DFT results

interstitial H at the coincidence interface of tetragonal MoSi2(110) with Ru(0001), one solute atom per 1.24 nm², matched at 7:19 surface cells, rotated by 4.2°, Ru strained by 1.6% and 1.3% by RPBE (remark: the same calculation in r2SCAN missed its lab check; an idealized interface, with no sites tried inside the Ru; the conductor would break within itself first) → Rice-Wang change in work of separation per solute atom, solute on the MoSi2 fracture surface (negative if embrittling) -0.53 eV
gas-phase DEA channel Mg(O2CH)2 + e⁻ → Mg(O2CH) + O2CH⁻ by r²SCAN-D4//ωB97X-D3(BJ) (remark: not checked against measurements) → thermochemical threshold at 0 K 2.07 eV
diamond-cubic Ge (Fd-3m), Sn_Ge, 1 × 10²⁰ neutral defects per cubic centimeter by HSE06 (partly with r²SCAN force constants) + T-matrix and Boltzmann transport (remark: the same calculation in r2SCAN missed its lab check) → phonon thermal conductivity at 300 K with mean free paths limited to 20 nm by boundary scattering 7.83 W/m·K, phonon thermal conductivity at 300 K with mean free paths limited to 100 nm by boundary scattering 16.4 W/m·K, phonon thermal conductivity at 300 K with mean free paths limited to 1000 nm by boundary scattering 29.8 W/m·K
initially clean W(110) after adsorption of 21.2 O atoms per nm², removal of one surface atom as WO(g), 0.85 nm² slab cell by RPBE//r²SCAN+rVV10 (remark: not checked against measurements; a rebuilt layer, which a real surface needn't reach; an upper bound; this coverage is unstable against its neighbours, or a lower structure was missed) → energy required for removal at the least strongly held site found, any ligands being taken from the surface 6.38 eV
t-Hf0.5Zr0.5O2 (001) slab in vacuum (P42/nmc, 2 cation layers), 2 O replaced (2 F for each) per 26 Å² surface cell per side, layer-by-layer Hf/Zr ordering, indices of the 3.6 × 3.6 × 5.2 Å bulk cell by HSE06 on r²SCAN+rVV10 geometries (remark: not checked against measurements) → relative energy of the parent bulk polymorph, referenced to bulk monoclinic P21/c 124.3 meV per cation
diamond cubic Si (Fd-3m), C_Si-Sb_Si associate, charge 0, spin 1/2, about C3v symmetry, nucleus: Si with 4 Si at 2.34 to 2.36 Å, 6.38 Å from the atom with the most spin, mean of 3 alike by r²SCAN on HSE06 geometries (remark: the isotropic part lacks core polarization) → ²⁹Si isotropic hyperfine coupling constant -9.71 MHz, ²⁹Si anisotropic HFCC A_aniso (A∥ = A_iso + 2A_aniso) -1.04 MHz
low-density a-InGaZnO4 model with ρ = 4.75 g·cm⁻³, In atom (neighbours O at 2.08, 2.09 and 2.16 Å; nearest metal Ga at 3.32 Å; 2.11 Å from the defect) with the most spin in its sphere at an O vacancy (charge +1; the missing O was bonded to 2 In and 1 Zn; nearest metals In at 2.1 Å, Zn at 2.5 Å, In at 2.5 Å, Ga at 3.1 Å and Ga at 3.6 Å) by DFT-r2SCAN (remark: not checked against measurements; a learned potential made the glass; this method's Ga and In couplings were 30 to 70% too small in two measured radicals; the isotropic part lacks core polarization; this form is never the stable one in HSE06) → isotropic part of the ¹¹⁵In hyperfine tensor 5150 MHz, ¹¹⁵In hyperfine coupling tensor principal component (smallest in magnitude) 5056 MHz, intermediate-magnitude principal value of the ¹¹⁵In hyperfine tensor 5058 MHz, principal value of A(¹¹⁵In) with the largest magnitude 5335 MHz
unmodified (10-10) surface of B4-type (wurtzite) ZnO, reaction Zn(Me2amd)* + H(Me2amd)(g) → Zn(Me2amd)2* + H* (on O) (Me2amd = N,N'-dimethylacetamidinate) at a top Zn atom (originally bonded to 3 O), 1.34 nm² slab cell by r²SCAN+rVV10 (remark: not checked against measurements; a state may be metastable; crowded by its periodic images) → energy of reaction for ligand uptake -1.66 eV
initially bare HfO2(-111) (monoclinic phase) + 6.9 HBr/nm² adsorbed, removal of one surface atom as H2O(g), 1.31 nm² slab cell by HSE06//r²SCAN+rVV10 (remark: not checked against measurements; a rebuilt layer, which a real surface needn't reach; an upper bound) → energy required for removal at the least strongly held site found, any ligands being taken from the surface 0.87 eV
the reaction acac* + NH3* → Hacac* + NH2* on Mo(111), Hacac: acetylacetone (enol), acac: acetylacetonate by rev-vdW-DF2 (remark: not checked against measurements) → ΔE_r (each adsorbed species calculated separately) 0.40 eV
reaction SiClN(CH3)2* → N(CH3)2* + SiCl* on Si-terminated MnP-type RhSi(011) (axes b < a < c) by harmonic transition-state theory on r²SCAN+rVV10//rev-vdW-DF2 (remark: the same calculation in rev-vdW-DF2 missed its lab check on barriers) → log10 of the rate constant of the forward reaction in s⁻¹ at 200 °C 7.0, log10 of the rate constant of the forward reaction in s⁻¹ at 300 °C 8.2, log10 of the rate constant of the forward reaction in s⁻¹ at 400 °C 9.0
reaction intermediate of RhCl(CO)2 + Al(CH3)3 → Rh(CH3)(CO)2 + Al(CH3)2Cl (ligand exchange, gas phase), total spin 0, having both the existing and the new bonds by ωB97X-D3(BJ) → entropy relative to the separated reactants at 298 K and 1 bar -183.2 J/(mol K), length of the extra rhodium-aluminum bond connecting the two reaction partners 2.64 Å, Mayer bond index of the additional Rh–Al bond joining the two reactants 0.21, overall charge on the first reactant's atoms by Hirshfeld (stockholder) partitioning 0.08 e
α-quartz SiO2 (P3221), B on Si's site next to Sn on Si's site, charge 0, spin 1/2, about C1 symmetry, nucleus: Sn with 4 O at 1.90 to 1.97 Å, part of the defect, 1.97 Å from the atom with the most spin by PBEsol on HSE06 geometries (remark: the isotropic part lacks core polarization) → isotropic ¹¹⁹Sn hyperfine coupling constant A_iso 218 MHz, anisotropic part (A∥ − a)/2 of the ¹¹⁹Sn hyperfine interaction -8.20 MHz
anion bond dissociation (RhO⁻ → O + Rh⁻, gas phase) by ωB97M-V//ωB97X-D3(BJ) (remark: not checked against measurements; unsure, as CCSD(T) disagrees; may be wrong, to judge by measurements; an atom's spin-orbit lowering may be too small) → 0 K dissociation energy 4.24 eV
W at the Σ7 (21-30)[0001] symmetric tilt grain boundary in hcp Ru, substituting for Ru, 3.28 solute atoms per nm² by DFT-r2SCAN → d_min(W-Ru) 2.61 Å, Bader charge on the tungsten solute 0.85 e, GB expansion along the plane normal, referenced to the clean GB 0.04 Å
cubic Cu (Fm-3m), Cl–vacancy complex, Cl neighboring 12 Cu, incl. vacancy formation, μ_Cl from HCl with H2 as product by RPBE on rescaled r²SCAN geometries (remark: not checked against measurements) → energy of solution ΔE_sol (ZPE not included) 2.69 eV, E_sol incl. r2SCAN ZPE 2.66 eV
MgO (Fm-3m), vacancy of Mg next to interstitial H, charge 0, spin 1/2, about C4v symmetry, nucleus: Mg with 6 O at 2.04 to 2.15 Å, 2.14 Å from the atom with the most spin, mean of 4 alike by DFT-HSE06 (remark: HSE06, which gave the structure, may spread the hole too far; the isotropic part lacks core polarization) → A_iso(²⁵Mg) 2.12 MHz, anisotropic ²⁵Mg hyperfine coupling constant b (A∥ = a + 2b) -0.23 MHz
conversion of adsorbed TiNBr3 and adsorbed hydrogen into adsorbed TiNBr2 and adsorbed HBr on N/Ti-terminated TiN(100) by rev-vdW-DF2 (remark: this method missed its lab check; freeing the products takes more than this barrier; only an estimate, as no saddle converged; a reactant or product has no intact minimum) → E_TS − E_IS, with the reactants adsorbed separately as the initial state 1.33 eV
C1 (CaF2-type) NiSi2 with Sb substituted on Si sites at the Σ11 (113)[1-10] symmetric tilt grain boundary, replacing Si at the most open boundary site, coverage of one solute atom per 0.72 nm² by DFT-r2SCAN (remark: not checked against measurements) → impurity segregation energy with respect to a substitutional lattice site in bulk NiSi2 (negative if bound) -0.85 eV
gas-phase DEA channel GeF2(NH2) + e⁻ → GeF2 + NH2⁻ by r²SCAN-D4//ωB97X-D3(BJ) (remark: not checked against measurements) → thermochemical threshold at 0 K 0.91 eV
amorphous In-Zn oxide (In:Zn = 1:3), O atom (bonded to 1 In and 3 Zn; 3.57 Å from the defect) at interstitial H (charge -1; as a hydroxyl; nearest metals Zn at 2.3 Å, Zn at 2.4 Å, Zn at 2.5 Å, Zn at 2.7 Å and Zn at 2.9 Å) by HSE06 on r²SCAN geometries (remark: such values missed their lab check; a learned potential made the glass; it may ionize in a larger cell; metals trap two of the electrons, and in HSE06 such forms are almost never as stable as charge +1; includes a lasting rearrangement of the glass) → nuclear quadrupole coupling constant C_Q of ¹⁷O -2.94 MHz
(Bi, Li) co-doped SrTiO3 perovskite (1 Bi and 1 Li on Sr sites per 4 f.u.), Pm-symmetry configuration, lowest in energy of those found, stress σ = 0, pseudocubic directions with c ≥ b ≥ a by DFT (LDA) (remark: the same calculation in PBEsol on the r2SCAN+rVV10 structure missed its lab check) → ion-clamped dielectric constant in the a direction 6.43, optical dielectric constant along the b axis 6.35, optical dielectric constant along the c axis 6.17
loss of F⁻ from gaseous CFBr2⁻ to give CBr2 by ωB97M-V//ωB97X-D3(BJ) (remark: not checked against measurements) → 0 K dissociation energy 3.25 eV
cubic SrTiO3, B_Sr by DD-RSH-CAM (remark: this method missed its lab check on levels) → ZPL (h⁺ capture at q = 0) 3.81 eV, relaxation energy for hole capture in charge state 0 0.96 eV, average phonon energy for hole capture in charge state 0 94 meV, lower-bound estimate of the Huang–Rhys parameter S for hole trapping in charge state 0 10.2, classical nonradiative hole-trapping barrier (defect charge 0 before capture) 2.14 eV, luminescence band maximum for radiative capture of a hole by the defect with charge 0 2.86 eV
diamond (C), Pd_C, q = +2, defect density 1×10²⁰ cm⁻³, RTA at 300 K, without phonon-carrier scattering by PBEsol (partly with r²SCAN force constants) + T-matrix and Boltzmann transport (remark: the same calculation in r2SCAN missed its lab check on dopants that give free carriers; from a small supercell, whose images affect the defect strongly) → phonon frequency at 50% thermal conductivity accumulation 12 THz, mean free path below which phonons carry 50% of the heat 180 nm
polar orthorhombic (Pca21) HfO2 with Co on 9.38% of the cation sites and compensating vacancies on 4.69% of the O sites, stress-free, one quasi-random Hf29Co3O61 cell by DFT-HSE06 (remark: not checked against measurements) → calculated energy gap (counting any defect levels) 3.93 eV
gaseous hafnium tetrafluoride (HfF4), Hf atom (bonded to 4 F), isolated, in vacuum by PBEsol ΔSCF on r²SCAN+rVV10 geometries (remark: its lab check passed, but lacked some of these elements; its calibration, in a metal, may not carry over; less sure for a transition metal in a compound) → Hf 4f7/2 CEBE (vs. vacuum, calibrated to one measured line) 24.86 eV
HfO2/SiO2 on Si(110), interstitial H (charge +1; 1.5 Å into the amorphous SiO2 from the SiO2/HfO2 interface nearest the channel's lower face; nearest its centre are H at 0.0 Å, O at 1.0 Å and Si at 2.2 Å) in a stack by PBEsol on HSE06 geometries (remark: atoms' shifts narrowly missed their lab check; one small model of the interface) → defect-induced initial-state ΔE_B(O 1s) for one atom at a distance of 3.6 Å from the defect center 0.79 eV, defect-induced initial-state ΔE_B(O 1s) for one atom at a distance of 3.7 Å from the defect center 0.37 eV, defect-induced initial-state ΔE_B(O 1s) for one atom at a distance of 3.9 Å from the defect center 0.62 eV
O substitutional at the Se site of freestanding single-layer 1T-SnSe2 by r²SCAN+rVV10 (remark: a lower bound, as the guest's own compounds aren't counted; not checked against measurements) → ΔE_f, neutral charge state, Sn-rich, O supplied by O2 gas -1.97 eV, ΔE_f, neutral charge state, Se-rich, O supplied by O2 gas -1.42 eV
reactant complex of the gas-phase reaction Hf(CH3O)3Cp + Si(NH2)4 → Hf(CH3O)2(NH2)Cp + Si(NH2)3(OCH3), singlet; second reactant: a molecular model of an amino group; surface modeled: silicon nitride by ωB97X-D3(BJ) → Si–O distance (bond formed in the reaction) 2.90 Å, Si-O Mayer bond order (bond formed by the reaction) 0.03
amorphous In-Ga-Zn-O (In:Ga:Zn = 1:3:6), In atom (with a share of the trapped electrons; neighbours O at 2.18, 2.22, 2.28 and 2.28 Å; nearest metal Zn at 2.94 Å; 2.71 Å from the defect) at interstitial H (charge -1; as a hydroxyl; nearest metals Zn at 2.4 Å, Zn at 2.4 Å, Zn at 2.6 Å, Zn at 2.7 Å and In at 2.7 Å) by DFT-r2SCAN (remark: a learned potential made the glass; it may ionize in a larger cell; metals trap two of the electrons, and in HSE06 such forms are almost never as stable as charge +1) → change in s-orbital occupation in the atomic sphere relative to the same atom in the defect-free structure 0.16
gas-phase reaction SiI3N(C(CH3)(NCH3))(CH3) → CH3NC(CH3)NCH2 + SiHI3 by CCSD(T)//PBE0-D3(BJ) (remark: the same calculation in ωB97M-V missed its lab check on main-group barriers) → activation enthalpy at 298 K (one step) 239.3 kJ/mol